First-principles data

Calculations on BeAg2PbSe4 (I-4) with r2SCAN (remark: doubtful: the gap is so narrow that the bands may be crossed or inverted) yield a calculated smallest direct gap of 0.119 eV. With HSE06, we obtain for HgCN2 (R-3m) a calculated smallest direct gap of 2.198 eV.